Computed values

crystal, space group, method, electron density-of-states effective mass [mₑ], 300 K effective density of conduction-band states N_C [cm⁻³], energy offset of the second conduction band from the first [eV], m_h* [mₑ], density-of-states mass m_d* for holes [mₑ], hole effective density of states (Nv) at 300 K [cm⁻³]
Cs₃NdHo₂Se₆, C2/m, r2SCAN+rVV10, 1.2, 3.2e+19, 0.49, 0.79, 1.4, 4.4e+19